First-principles data

r2SCAN meta-GGA run on SnEu₃O (Pm3̄m, No. 221) finished: density = 7.82 g/cm³, energy above competing phases = -83 meV/atom, cohesive energy = 4.27 eV/atom, states at Fermi level = 0.46 per eV per atom
r2SCAN meta-GGA run on SrI₂ (Pnma, No. 62) finished: density = 4.30 g/cm³, energy above competing phases = -693 meV/atom, cohesive energy = 3.39 eV/atom [experimental value: SrI2 (Pbca): density 4.4 g/cm³ (298 K), cohesive energy 234.3 kcal/mol (298 K)]
r2SCAN meta-GGA run on Mn₂NaO₄ (Pnma, No. 62) finished: density = 4.66 g/cm³, energy above competing phases = -22 meV/atom, cohesive energy = 4.78 eV/atom
r2SCAN+rVV10 run on ScLiSe₂ (R3̄m, No. 166) finished: density = 4.29 g/cm³, energy above competing phases = -70 meV/atom, cohesive energy = 4.65 eV/atom